Calculated properties

At the DFT (r2SCAN) level, Sn2Ba6N (P21/c) shows an effective mass of electrons of 0.34 m_e.

According to r2SCAN+U, Sr2NiWO6 (I4/m) has an effective mass of electrons of 3.10 m_e.